Formula & Symmetry & Theory & Remark & Absorption threshold for vertical transitions at α = 1 μm⁻¹ [eV] & Calculated absorption onset relative to the band gap [eV] & Absorption threshold for vertical transitions at α = 10 μm⁻¹ [eV] & Optical absorption coefficient for vertical transitions at a wavelength of 589 nm [per μm] & Ideal PCE at 0.5 μm absorber thickness (direct transitions only) [%] \\
\hline
Ba4Nd2Cu2O9 & P-4n2 & r2SCAN shifted to the HSE06 gap & 4f levels left out & 3.61 & 0.00 & 3.63 & 0.00 & 0.8 \\
Tl$_2$Cu$_3$Se$_6$O$_{18}$ & P$\bar{1}$, #2 & r2SCAN shifted to the HSE06 gap & - & 3.56 & 0.08 & 3.74 & 0.00 & 1.0 \\
Na$_2$OHF & P2$_1$/m, #11 & r2SCAN+rVV10 shifted to the HSE06 gap & - & 5.72 & 0.09 & 8.16 & 0.00 & 0.0 \\
Ca2ErUO6 & R3 & r2SCAN+U shifted to the HSE06 gap & 4f levels left out & 4.29 & 0.23 & 5.70 & 0.00 & 0.0 \\
ZnNa$_3$K$_3$F$_8$ & R$\bar{3}$m, #166 & r2SCAN shifted to the HSE06 gap & - & 8.12 & 0.96 & 8.62 & 0.00 & 0.0 \\
Ga$_7$S$_{10}$ & R32, #155 & r2SCAN shifted to the HSE06 gap & - & 3.51 & 0.12 & 4.25 & 0.00 & 1.2 \\
Sn$_2$PdSr$_2$O$_8$ & C2/m, #12 & r2SCAN shifted to the HSE06 gap & - & 3.92 & 0.09 & 4.14 & 0.00 & 0.1 \\
Fe3BO6 & Pnma & r2SCAN+U shifted to the HSE06 gap & - & 3.44 & 0.30 & 3.69 & 0.00 & 1.6 \\
C$_4$H$_2$KN$_5$O$_6$ & P2$_1$/c, #14 & r2SCAN+rVV10 shifted to the HSE06 gap & - & 2.88 & 0.02 & 2.95 & 0.00 & 5.9 \\
PtCu$_2$Er$_2$Ba$_3$O$_{10}$ & C2/m, #12 & r2SCAN shifted to the HSE06 gap & 4f levels left out & 3.51 & 0.05 & 3.53 & 0.00 & 1.1 \\
BaMn(PO4)F2 & P21/c & r2SCAN+U shifted to the HSE06 gap & - & 3.74 & 0.48 & 4.27 & 0.00 & 0.7 \\
InAuF$_6$ & P4$_1$2$_1$2, #92 & r2SCAN shifted to the HSE06 gap & - & 4.76 & 0.12 & 5.77 & 0.00 & 0.0 \\
C$_{18}$H$_{16}$N$_2$S$_3$ & C2/c, #15 & r2SCAN+rVV10 shifted to the HSE06 gap & - & 4.36 & 0.04 & 4.70 & 0.00 & 0.0 \\
Ta$_3$Sr$_2$KO$_{10}$ & P4/mmm, #123 & r2SCAN shifted to the HSE06 gap & - & 4.79 & 1.23 & 5.66 & 0.00 & 0.0 \\
MgAlF5 & Immm & r2SCAN shifted to the HSE06 gap & - & 9.85 & 0.50 & 10.49 & 0.00 & 0.0 \\
AuLi$_4$NaO$_4$ & C2/m, #12 & r2SCAN shifted to the HSE06 gap & - & 3.83 & 0.40 & 4.32 & 0.00 & 0.5 \\